Compound; Symmetry; System; Method; Distance from Fe to Se (the 4th to 6th nearest Se) [Å]; Stretching force constant between Fe and Se (the 4th to 6th nearest Se) [eV/Å²]
zinc-blende ZnSe; F-43m; interstitial Fe, charge +1, 3 unpaired electrons; DFT (PBEsol); 2.87; 0.5